| Crystal | Case | Method | Remark | Reacting Hf-N distance at the transition state [Å] | Reacting Hf-Ru distance at the transition state [Å] | Reacting N-Ru distance at the transition state [Å] |
|---|---|---|---|---|---|---|
| bare Ru(0001) | reaction Hf(NMe2)4 → Hf(NMe2)3* + NMe2* (Hf(NMe2)4 = tetrakis(dimethylamido)hafnium) at a full inhibitor layer of diethyl sulfide (bound by Et2S → C2H5S* + C2H5*; 2.5 per nm²), less one molecule per cell,, 1.57 nm² cell | r2SCAN+rVV10 | the inhibitors move aside, over an unknown barrier | 3.25 | 2.69 | 2.05 |